transition-state theory on rev-vdW-DF2//r²SCAN+rVV10 gives the reaction MoOCl4 → MoOCl3* + Cl* at a full inhibitor layer of acetylacetone (enol) (bound by Hacac → C5H7O2* + ½ H2; 2.7 per nm²), less one molecule per cell, on clean (110) surface of tungsten (supercell area 1.48 nm², p$_{gas}$ = 10 Pa) (remark: not checked against measurements; with estimated vibrations) a log k (base 10, k in s⁻¹) for the surface reaction from the adsorbed state at 400 °C of 5.0. transition-state theory on rev-vdW-DF2//r²SCAN+rVV10 gives the reaction O-[C3H9Si]* + RuCpEt(CO)2 → O-Ru(C5H5)(CO)2* + [C3H9Si]Et (RuCpEt(CO)2 = dicarbonyl(cyclopentadienyl)(ethyl)ruthenium) at a full inhibitor layer of (dimethylamino)trimethylsilane (bound by SiMe3(NMe2) + H* → SiC3H9* + C2H7N; 0.7 per nm²) on SiOCH model surface of methylated a-SiO$_{2}$ (2.8 Si-CH$_{3}$/nm², 1.4 OH/nm²) (supercell area 1.45 nm², p$_{gas}$ = 10 Pa) (remark: not checked against measurements; a higher saddle may lie on the way; a spectator ligand has slipped on or left its metal; one patch of a glass that a learned potential made; the slab may have a lower form; with estimated vibrations) a log k (base 10, k in s⁻¹) for the surface reaction from the adsorbed state at 250 °C of -22.0. transition-state theory on rev-vdW-DF2//r²SCAN+rVV10 predicts that the reaction MoCl5 → MoCl4* + Cl* at a full inhibitor layer of pyrrole (bound by pyrrole + OH* → C4H4N* + H2O; 2.7 per nm²) on amorphous Al$_{2}$O$_{3}$ with 7.2 OH/nm² (supercell area 1.11 nm², p$_{gas}$ = 10 Pa) (remark: not checked against measurements; one patch of a glass that a learned potential made; the slab has a lower form; with estimated vibrations) has a log k (base 10, k in s⁻¹) for the surface reaction from the adsorbed state at 400 °C of 5.3. transition-state theory on HSE06-D3(BJ)//r²SCAN+rVV10 predicts that the reaction N-H* + butanal → N-(butanal·H)* on amorphous Si$_{3}$N$_{4}$ with surface densities of 4.3 NH$_{2}$ and 4.3 NH per nm² (supercell area 1.16 nm², p$_{gas}$ = 10 Pa) (remark: r2SCAN+rVV10 missed its lab check on sticking probabilities; its edge-sharing tetrahedra may be unusually reactive; one patch of a glass that a learned potential made; the slab has a lower form; with estimated vibrations) has a log k (base 10, k in s⁻¹) for the surface reaction from the adsorbed state at 250 °C of 3.6. transition-state theory on ωB97M-V//r²SCAN+rVV10 gives the reaction Hf(NMe2)4 → HfC8H24N4(H)* (in which the surface's O-H bond parts, with what it took from the surface in brackets; Hf(NMe2)4 = tetrakis(dimethylamido)hafnium) at a full inhibitor layer of pivalic acid (bound by tBuCOOH + OH* → C5H9O2* + H2O; 3.3 per nm²) on amorphous HfO$_{2}$ with 6.7 OH/nm² (supercell area 1.19 nm², p$_{gas}$ = 10 Pa) (remark: not checked against measurements; an unconfirmed saddle; one patch of a glass that a learned potential made; with estimated vibrations) a log k (base 10, k in s⁻¹) for the surface reaction from the adsorbed state at 250 °C of -5.4. transition-state theory on optB88-vdW//r²SCAN+rVV10 predicts that the reaction BuSH → SBu* + H* (by S-H scission, with the H going to the surface's O; BuSH = butanethiol) on (110)-oriented Mo with a (2×1) superstructure of O in threefold hollows (one O per two surface Mo atoms) (supercell area 1.12 nm², p$_{gas}$ = 10 Pa) (remark: r2SCAN+rVV10 missed its lab check on sticking probabilities) has a log k (base 10, k in s⁻¹) for the surface reaction from the adsorbed state at 250 °C of 10.4. transition-state theory on optB88-vdW//r²SCAN+rVV10 predicts that the reaction Ru(tmm)(CO)3 → Ru(tmm)(CO)2* + CO* (Ru(tmm)(CO)3 = tricarbonyl(trimethylenemethane)ruthenium) on clean (0001) surface of ruthenium (supercell area 1.01 nm², p$_{gas}$ = 10 Pa) (remark: r2SCAN+rVV10 missed its lab check on sticking probabilities; an unconfirmed saddle; the adsorbed molecule has a nearly broken bond; with estimated vibrations) has a log k (base 10, k in s⁻¹) for the surface reaction from the adsorbed state at 250 °C of 11.9.